Relaxed structures from a DFT study of a Si vacancy near the interface of SiO2 on the polar faces of 4H-SiC (model 3)

They can include metastable forms and reference structures, such as a clean host or a free molecule. Learned potentials proposed many of the starting structures, and made any amorphous part.

A periodic cell (C91H8O62Si118, charge -3, net moment 1 μB), relaxed in HSE06:
279
Lattice="11.0972 0 0 -0.4268 11.089 0 -0.2774 0.1456 26.3739" pbc="T T T"
C 4.116 4.494 0.608
C 3.272 7.484 0.588
C 0.033 0.055 0.746
C 8.029 0.79 0.675
C 5.026 1.525 0.702
C 1.953 2.183 0.746
C 10.126 3.013 0.731
C 7.13 3.764 0.681
C 1.15 5.221 0.744
C 5.507 9.645 0.68
C 9.294 5.968 0.791
C 6.309 6.71 0.759
C 0.33 8.173 0.791
C 8.511 8.983 0.816
C 2.408 10.412 0.826
Si 9.769 1.267 1.291
Si 6.732 2.027 1.325
Si 3.709 2.749 1.25
Si 0.723 3.498 1.349
Si 8.847 4.243 1.335
Si 5.845 4.983 1.316
Si 2.86 5.739 1.277
Si 5.01 7.94 1.314
Si 4.183 10.885 1.293
Si -0.108 6.456 1.379
Si 8.027 7.205 1.355
Si 2.026 8.66 1.381
Si 10.228 9.446 1.419
Si 7.174 10.183 1.38
Si 1.624 0.545 1.625
C 9.727 1.276 3.197
C 6.725 2.021 3.198
C 3.719 2.759 3.16
C 0.744 3.498 3.225
C 8.853 4.236 3.213
C 5.857 4.98 3.19
C 2.882 5.731 3.17
C -0.1 6.459 3.247
C 8.015 7.217 3.224
C 5.007 7.942 3.193
C 7.164 10.164 3.238
C 4.166 10.886 3.192
C 2.038 8.667 3.253
C 10.175 9.427 3.28
C 1.612 0.543 3.404
Si 5.434 3.255 3.829
Si 2.456 4.001 3.837
Si 7.576 5.476 3.846
Si 4.581 6.215 3.841
Si 6.297 0.297 3.86
Si 3.341 1.045 3.894
Si 0.31 1.792 3.917
Si 8.438 2.51 3.851
Si 10.564 4.736 3.873
Si 1.609 6.944 3.88
Si 9.724 7.696 3.889
Si 6.723 8.432 3.858
Si 3.74 9.168 3.872
Si 8.878 10.653 3.886
Si 0.765 9.886 3.954
C 6.298 0.294 5.738
C 8.436 2.512 5.733
C 5.44 3.255 5.709
C 2.462 4 5.717
C 10.574 4.739 5.747
C 7.583 5.476 5.722
C 4.587 6.216 5.714
C 1.611 6.951 5.749
C 6.724 8.428 5.73
C 3.739 9.172 5.747
C 3.328 1.039 5.761
C 0.319 1.784 5.777
C 9.719 7.697 5.759
C 0.758 9.902 5.808
C 8.867 10.649 5.761
Si 1.609 0.55 6.421
Si 9.714 1.286 6.399
Si 6.72 2.024 6.363
Si 3.735 2.769 6.372
Si 0.762 3.511 6.399
Si 8.869 4.246 6.373
Si 5.868 4.988 6.351
Si 2.886 5.722 6.394
Si -0.092 6.467 6.404
Si 8.01 7.201 6.38
Si 5.016 7.934 6.381
Si 2.037 8.667 6.423
Si 10.144 9.414 6.426
Si 7.154 10.147 6.384
Si 4.168 10.889 6.4
C 6.716 2.022 8.229
C 3.726 2.763 8.223
C 8.879 4.25 8.236
C 5.871 4.989 8.208
C 2.88 5.727 8.249
C 8.017 7.203 8.243
C 5.018 7.931 8.234
C 1.606 0.55 8.296
C 9.717 1.284 8.256
C 0.769 3.505 8.254
C -0.086 6.481 8.259
C 2.028 8.673 8.275
C 10.144 9.42 8.297
C 7.154 10.142 8.252
C 4.159 10.887 8.264
Si 7.158 3.763 8.842
Si 10.989 0.057 8.939
Si 8.007 0.785 8.865
Si 4.99 1.538 8.884
Si 2.037 2.289 8.93
Si 10.164 3.012 8.899
Si 4.146 4.493 8.864
Si 9.316 5.985 8.899
Si 6.302 6.717 8.867
Si 8.443 8.915 8.925
Si 5.438 9.645 8.904
Si 2.452 10.384 8.94
Si 1.181 5.234 8.969
Si 3.31 7.443 8.97
Si 0.339 8.187 8.954
C 7.998 0.778 10.721
C 7.178 3.765 10.694
C 4.285 4.347 10.672
C 1.045 5.196 10.743
C 6.311 6.731 10.73
C 3.344 7.584 10.746
C 10.974 0.065 10.835
C 4.979 1.53 10.756
C 2.03 2.291 10.826
C 10.147 2.973 10.764
C 9.302 6.006 10.768
C 8.453 8.913 10.824
C 5.467 9.667 10.773
C 2.432 10.42 10.822
C 0.337 8.211 10.855
Si 6.71 2.033 11.263
Si 8.901 4.259 11.304
Si 5.864 5.008 11.295
Si 1.601 0.57 11.437
Si 9.658 1.298 11.414
Si 0.76 3.574 11.414
Si -0.032 6.448 11.443
Si 8.007 7.162 11.424
Si 4.972 7.911 11.372
Si 7.155 10.153 11.373
Si 4.16 10.879 11.386
Si 3.727 2.8 11.484
Si 2.085 8.643 11.473
Si 10.157 9.427 11.5
C 6.707 2.005 13.069
C 8.906 4.271 13.131
C 5.827 4.993 13.101
C 7.139 10.125 13.243
C 1.593 0.591 13.322
C 9.6 1.309 13.331
C 0.715 3.528 13.32
C 8.006 7.115 13.35
C 5.018 7.883 13.259
C 4.178 10.886 13.278
C -0.067 6.496 13.369
C 2.079 8.706 13.436
C 3.777 2.792 13.465
C 10.146 9.462 13.459
Si 6.315 0.342 13.74
Si 0.229 1.809 13.829
Si 8.275 2.667 13.827
Si 6.721 8.364 13.814
Si 3.345 1.035 13.916
Si 5.628 3.311 13.854
Si 10.531 4.778 13.871
Si 7.506 5.271 13.852
C 2.862 5.68 13.94
Si 4.587 6.135 13.897
Si 3.844 9.147 13.946
Si 9.707 7.675 13.983
Si 0.807 9.974 14.037
Si 8.777 10.672 13.968
Si 2.389 3.963 14.13
Si 1.64 6.976 14.101
C 7.152 3.727 15.073
O 6.442 0.573 15.365
O 0.021 1.793 15.448
O 10.27 4.859 15.531
O 5.212 6.03 15.471
H 9.656 7.661 15.466
O 6.744 8.37 15.45
O 3.385 0.836 15.553
O 4.224 9.136 15.601
O 8.463 10.713 15.617
O 2.008 3.484 15.748
O 0.982 10.225 15.698
O 1.437 7.37 15.755
H 7.155 3.733 16.158
Si 7.109 11.124 16.41
Si 0.934 2.548 16.529
Si 5.57 8.789 16.468
Si 2.355 0.132 16.57
Si 4.796 6.13 16.999
Si 10.576 4.848 17.101
Si 1.825 6.778 17.185
O 3.229 6.017 17.264
O 6.296 10.004 17.279
O 7.901 1.222 17.447
O 1.598 1.339 17.371
O -0.088 3.344 17.518
O 5.29 7.592 17.53
O 0.719 5.713 17.614
O 5.463 4.921 17.846
O 2.704 10.508 17.803
O 9.387 5.511 18.013
O 1.831 7.792 18.471
Si 7.587 1.678 18.928
O 7.009 3.184 19.007
Si 5.704 4.12 19.201
Si 9.64 6.263 19.431
Si 2.573 10.52 19.4
O 10.508 7.647 19.467
O 4.456 3.18 19.643
O 6.523 0.693 19.677
Si 0.92 8.199 19.734
O 8.973 1.614 19.776
O 3.83 9.62 19.921
O 1.165 9.811 19.856
O 8.177 6.662 19.985
O 3.062 0.926 20.06
O 5.991 5.197 20.378
O 10.398 5.176 20.388
O 5.887 7.86 20.521
Si 3.838 2.17 20.75
Si 6.784 6.543 20.774
Si 4.779 8.929 21.023
O 1.35 7.626 21.207
Si 6.273 0.6 21.279
Si 9.039 1.678 21.376
O 5.016 1.53 21.666
O 5.589 10.156 21.73
O 2.92 3.038 21.758
O 9.431 3.161 21.836
Si 10.356 4.478 21.832
O 10.103 0.638 21.997
O 7.591 1.234 21.974
O 3.82 8.123 22.038
O 2.795 5.695 22.1
Si 2.477 7.275 22.306
O 0.702 4.133 22.443
O 7.141 6.391 22.353
Si 2.302 4.247 22.625
O 9.648 5.514 22.828
O 8.765 9.625 23.272
Si 8.254 5.989 23.436
Si 9.497 11.06 23.45
O 2.036 7.594 23.869
O -0.131 11.056 24.117
O 2.711 4.184 24.204
O 8.669 7.274 24.301
Si 8.069 8.738 24.433
O 9.009 0.821 24.46
O 7.729 4.923 24.497
O 6.464 8.632 24.523
O 5.267 4.108 24.62
O 7.149 2.433 24.67
O 3.978 9.096 24.69
O 5.952 11.107 24.679
O 4.08 6.391 24.762
Si 3.913 4.812 25.124
Si 3.182 7.722 25.067
Si 7.584 0.994 25.207
Si 6.747 3.873 25.214
Si 5.392 9.674 25.21
Si 0.817 0.402 25.577
O 1.36 1.971 25.715
O 8.545 9.421 25.802
O 1.74 10.561 25.789
H 4.756 1.655 25.979
H 9.882 3.18 26.008
H 0.818 5.359 26.021
H 6.049 6.855 26.04
H 9.05 6.127 26.078
H 0.051 8.331 26.069

A periodic cell (C91H8O62Si118, charge -4), relaxed in HSE06:
279
Lattice="11.0972 0 0 -0.4268 11.089 0 -0.2774 0.1456 26.3739" pbc="T T T"
C 4.114 4.494 0.609
C 3.271 7.484 0.587
C 0.031 0.056 0.745
C 8.027 0.79 0.675
C 5.024 1.526 0.701
C 1.951 2.185 0.745
C 10.124 3.014 0.73
C 7.128 3.764 0.682
C 1.149 5.222 0.742
C 5.507 9.645 0.679
C 9.293 5.968 0.789
C 6.308 6.71 0.758
C 0.329 8.174 0.79
C 8.51 8.984 0.815
C 2.407 10.412 0.824
Si 9.768 1.269 1.295
Si 6.729 2.027 1.33
Si 3.708 2.749 1.255
Si 8.846 4.244 1.338
Si 5.844 4.984 1.321
Si 2.858 5.739 1.281
Si 5.01 7.94 1.317
Si 4.181 10.886 1.296
Si 0.722 3.499 1.352
Si -0.109 6.457 1.381
Si 8.026 7.205 1.358
Si 2.024 8.661 1.384
Si 10.227 9.446 1.423
Si 7.174 10.183 1.384
Si 1.623 0.546 1.627
C 9.725 1.277 3.197
C 6.724 2.021 3.199
C 3.718 2.76 3.159
C 0.743 3.499 3.224
C 8.851 4.236 3.212
C 5.855 4.98 3.19
C 2.881 5.731 3.169
C -0.101 6.46 3.245
C 8.013 7.218 3.223
C 5.006 7.942 3.192
C 7.162 10.164 3.237
C 4.165 10.886 3.19
C 2.037 8.668 3.251
C 10.173 9.428 3.279
C 1.61 0.543 3.402
Si 5.432 3.256 3.836
Si 2.455 4.002 3.843
Si 4.579 6.215 3.847
Si 6.296 0.298 3.866
Si 3.34 1.045 3.899
Si 0.309 1.793 3.921
Si 8.436 2.511 3.857
Si 10.563 4.737 3.878
Si 7.575 5.476 3.852
Si 1.608 6.944 3.885
Si 9.723 7.697 3.893
Si 6.721 8.432 3.863
Si 3.739 9.168 3.877
Si 8.876 10.654 3.891
Si 0.764 9.887 3.958
C 6.296 0.295 5.738
C 8.434 2.514 5.734
C 5.439 3.256 5.71
C 2.462 4 5.716
C 10.573 4.74 5.746
C 7.582 5.476 5.721
C 4.586 6.216 5.713
C 1.611 6.951 5.747
C 6.722 8.429 5.73
C 3.737 9.172 5.746
C 3.327 1.038 5.759
C 0.318 1.786 5.776
C 9.717 7.698 5.758
C 0.756 9.903 5.806
C 8.865 10.65 5.761
Si 1.61 0.552 6.427
Si 9.714 1.289 6.404
Si 6.717 2.026 6.373
Si 3.734 2.77 6.383
Si 0.763 3.514 6.405
Si 8.868 4.247 6.381
Si 5.867 4.988 6.364
Si 2.887 5.72 6.41
Si -0.092 6.469 6.408
Si 8.008 7.201 6.386
Si 5.013 7.931 6.388
Si 2.035 8.666 6.427
Si 10.142 9.415 6.431
Si 7.152 10.147 6.39
Si 4.165 10.889 6.408
C 6.715 2.024 8.232
C 3.724 2.761 8.221
C 8.88 4.251 8.238
C 5.873 4.991 8.207
C 2.885 5.721 8.25
C 8.016 7.204 8.244
C 5.015 7.929 8.234
C 1.605 0.551 8.296
C 9.716 1.287 8.257
C 0.77 3.508 8.252
C -0.088 6.485 8.256
C 2.024 8.674 8.273
C 10.141 9.424 8.297
C 7.152 10.142 8.253
C 4.159 10.886 8.266
Si 10.99 0.06 8.941
Si 8.005 0.787 8.87
Si 4.986 1.544 8.899
Si 2.043 2.294 8.933
Si 10.169 3.017 8.905
Si 7.154 3.767 8.858
Si 4.156 4.481 8.928
Si 9.316 5.986 8.904
Si 6.296 6.71 8.873
Si 8.44 8.914 8.928
Si 5.433 9.64 8.909
Si 2.452 10.384 8.945
Si 1.186 5.241 8.974
Si 3.302 7.436 8.976
Si 0.337 8.189 8.954
C 8.003 0.775 10.723
C 7.209 3.761 10.702
C 4.283 4.353 10.679
C 1.014 5.207 10.736
C 6.303 6.717 10.731
C 3.332 7.616 10.74
C 10.978 0.067 10.835
C 4.987 1.497 10.765
C 2.044 2.3 10.823
C 10.164 2.97 10.768
C 9.292 6.012 10.769
C 8.451 8.911 10.824
C 5.472 9.651 10.775
C 2.427 10.43 10.823
C 0.331 8.217 10.852
Si 6.711 2.034 11.259
Si 8.913 4.254 11.3
Si 5.827 4.97 11.271
Si 1.607 0.586 11.432
Si 9.662 1.3 11.411
Si 3.766 2.836 11.444
Si 0.779 3.583 11.407
Si -0.044 6.453 11.434
Si 7.991 7.155 11.418
Si 4.966 7.895 11.365
Si 7.155 10.15 11.369
Si 4.166 10.868 11.382
Si 2.08 8.655 11.464
Si 10.155 9.43 11.495
C 6.714 2.002 13.07
C 8.916 4.269 13.132
C 5.837 4.988 13.093
C 7.142 10.123 13.242
C 1.598 0.595 13.322
C 9.606 1.309 13.331
C 0.726 3.531 13.319
C 8.006 7.115 13.347
C 5.017 7.879 13.257
C 4.18 10.879 13.279
C -0.068 6.499 13.367
C 2.078 8.709 13.435
C 3.79 2.792 13.465
C 10.147 9.463 13.457
Si 6.315 0.341 13.733
Si 0.236 1.813 13.824
Si 8.28 2.666 13.825
Si 5.631 3.311 13.847
Si 7.509 5.268 13.841
Si 6.721 8.36 13.806
Si 3.354 1.042 13.905
Si 10.539 4.779 13.863
Si 4.592 6.125 13.877
Si 3.844 9.143 13.94
C 2.865 5.684 13.952
Si 9.705 7.675 13.976
Si 0.809 9.977 14.03
Si 8.78 10.672 13.962
Si 2.405 3.962 14.118
Si 1.641 6.976 14.089
C 7.161 3.725 15.072
O 6.437 0.561 15.364
O 0.027 1.798 15.447
O 6.746 8.372 15.447
O 3.389 0.834 15.55
O 10.285 4.861 15.532
O 5.214 6.029 15.465
H 9.652 7.665 15.461
O 4.22 9.128 15.604
O 8.466 10.711 15.617
O 0.979 10.226 15.698
O 2.019 3.488 15.751
O 1.432 7.372 15.755
H 7.164 3.73 16.157
Si 7.108 11.114 16.401
Si 0.946 2.551 16.522
Si 5.57 8.784 16.462
Si 2.356 0.134 16.559
Si 4.796 6.129 16.986
Si 10.588 4.847 17.096
Si 1.826 6.779 17.177
O 3.23 6.019 17.27
O 6.298 9.997 17.28
O 7.895 1.213 17.446
O 1.603 1.339 17.371
O -0.073 3.346 17.523
O 5.295 7.587 17.529
O 0.718 5.723 17.628
O 5.459 4.918 17.843
O 2.704 10.509 17.8
O 9.392 5.501 18.016
O 1.836 7.796 18.47
Si 7.582 1.672 18.921
O 7.005 3.178 19.011
Si 5.702 4.119 19.194
Si 9.646 6.262 19.425
Si 2.571 10.521 19.393
O 10.509 7.648 19.47
O 4.455 3.182 19.647
O 6.518 0.691 19.678
Si 0.923 8.199 19.729
O 8.967 1.606 19.774
O 3.828 9.621 19.923
O 1.165 9.812 19.858
O 8.181 6.662 19.98
O 3.061 0.925 20.063
O 5.993 5.197 20.373
O 10.399 5.181 20.395
O 5.891 7.862 20.519
Si 3.837 2.169 20.75
Si 6.787 6.542 20.766
Si 4.779 8.928 21.018
O 1.352 7.628 21.206
Si 6.269 0.598 21.278
Si 9.034 1.675 21.372
O 5.013 1.529 21.669
O 5.587 10.154 21.73
O 2.919 3.035 21.761
O 9.429 3.159 21.83
Si 10.354 4.475 21.834
O 10.1 0.639 21.998
O 7.588 1.233 21.974
O 3.825 8.117 22.034
O 2.79 5.692 22.099
O 7.144 6.389 22.345
Si 2.478 7.274 22.305
O 0.699 4.127 22.445
Si 2.3 4.245 22.627
O 9.646 5.503 22.838
O 8.764 9.627 23.271
Si 8.25 5.987 23.436
Si 9.494 11.062 23.452
O 2.038 7.596 23.867
O -0.133 11.059 24.116
O 2.708 4.183 24.206
O 8.668 7.276 24.292
Si 8.066 8.739 24.432
O 9.005 0.823 24.458
O 7.715 4.928 24.496
O 6.462 8.633 24.518
O 5.261 4.103 24.62
O 7.149 2.436 24.669
O 3.979 9.095 24.687
O 5.952 11.107 24.677
O 4.077 6.389 24.758
Si 3.91 4.811 25.129
Si 3.182 7.722 25.07
Si 7.582 0.996 25.211
Si 6.741 3.872 25.219
Si 5.391 9.675 25.213
Si 0.814 0.404 25.58
O 1.359 1.972 25.712
O 8.543 9.42 25.8
O 1.738 10.562 25.785
H 4.754 1.655 25.978
H 9.88 3.181 26.007
H 0.818 5.36 26.02
H 6.048 6.853 26.039
H 9.05 6.126 26.076
H 0.05 8.333 26.068
